Simulation summary

| formula | system | theory | result |
|---|---|---|---|
| the first intermediate in the aqueous cleavage of the Si-O bond of SiH3-OSiH3 (a cluster model of hydrogen silsesquioxane) by acid hydrolysis with H3O⁺ | 3 further explicit waters, etchant at 1 mol/L, associative path; at this point: adduct | B3LYP-D4/C-PCM | Si-O distance (bond to the leaving group) 1.732 Å |
| pre-reactive complex in the gas-phase reaction of Si(CH3)3(OCH3) with SiF(OSiH3)3 to give SiF(CH3)3 and Si(OCH3)(OSiH3)3 | singlet; second reactant: a molecular model of a fluoride; surface modeled: silica | ωB97X-D3(BJ) | Si-O distance (bond that the reaction breaks) 1.67 Å; Si-O Mayer bond order (bond that the reaction breaks) 1.02; Si-F distance (bond that the reaction breaks) 1.59 Å; Si-F Mayer bond order (bond that the reaction breaks) 1.13; Si-F distance (bond that the reaction forms) 3.47 Å; Si-F Mayer bond order (bond that the reaction forms) 0.00 |
| gaseous Si(OMe)⁺ | singlet, cation of: methoxosilicon | ωB97X-D3(BJ) | Si-O distance 1.533 Å |
| second intermediate in the aqueous cleavage of the Si-O bond of Si(OH)2(O⁻)-OSiH3 (a cluster model of SiO2 in an alkali) by acid hydrolysis with H3O⁺ | 3 further explicit waters, etchant at 1 mol/L, associative path; at this point: adduct | B3LYP-D4/C-PCM | Si-O distance (bond to the leaving group) 1.758 Å |
| third transition state in the aqueous cleavage of the Si-O bond of Si(OSiH3)2(OCH3)-OSiH3 (a cluster model of SiO2) by water | 3 further explicit waters, in pure water, associative path; at this point: H transfer | B3LYP-D4/C-PCM | Si-O distance (bond to the leaving group) 1.737 Å; magnitude of the imaginary frequency 554 cm-1 |
| water-solvated Si(NH2)2(OH)-OSiH3 | bond at the dash intact, prior to any attack | B3LYP-D4/C-PCM | Si-O distance (bond to the leaving group) 1.643 Å |
| third intermediate in the aqueous cleavage of the Si-O bond of Si(OH)F2-OH by F⁻ | 3 further explicit waters, etchant at 1 mol/L, associative path; at this point: adduct | B3LYP-D4/C-PCM | Si-O distance (bond to the leaving group) 2.042 Å |
| first intermediate in the aqueous cleavage of the Si-O bond of Si(OH)F2-OH by acid hydrolysis with H3O⁺ | 3 further explicit waters, etchant at 1 mol/L, associative path; at this point: adduct | B3LYP-D4/C-PCM | Si-O distance (bond to the leaving group) 1.646 Å |
| first transition state in the aqueous cleavage of the Si-O bond of Si(OSiH3)2(NH2)-OSiH3 (a cluster model of silicon oxynitride) by F⁻ | 3 further explicit waters, etchant at 1 mol/L, associative path; at this point: Si-F forms | B3LYP-D4/C-PCM | Si-O distance (bond to the leaving group) 1.648 Å; magnitude of the imaginary frequency 112 cm-1; Si-F distance (forming bond) 2.220 Å; angle between the forming bond and the bond to the leaving group 82 degrees |
| third intermediate in the aqueous cleavage of the Si-O bond of SiF3-OAs(OH)2 (a cluster model of arsenic-doped oxide) by water (helped by H3PO4) | 3 further explicit waters, etchant at 1 mol/L, associative path; at this point: adduct | B3LYP-D4/C-PCM | Si-O distance (bond to the leaving group) 1.812 Å |
| first intermediate in the aqueous cleavage of the Si-O bond of Si(OH)2F-OSiH3 (a cluster model of SiO2) by water | 3 further explicit waters, in pure water, associative path; at this point: adduct | B3LYP-D4/C-PCM | Si-O distance (bond to the leaving group) 1.654 Å |
| the first transition state in the aqueous cleavage of the Si-O bond of Si(OH)3-OB(OH)2 (a cluster model of borosilicate glass) by acid hydrolysis with H3O⁺ | 3 further explicit waters, etchant at 1 mol/L, associative path; at this point: Si-O forms and H transfer | B3LYP-D4/C-PCM | Si-O distance (bond to the leaving group) 1.817 Å; magnitude of the imaginary frequency 554 cm-1; Si-O distance (forming bond) 1.970 Å; angle between the forming bond and the bond to the leaving group 179 degrees |